Calculated properties

RaBiO2I (Cmcm) by r2SCAN+rVV10 -> K_0 38 GPa
Cr5As3 (#62) by r2SCAN+rVV10 -> K_0 90 GPa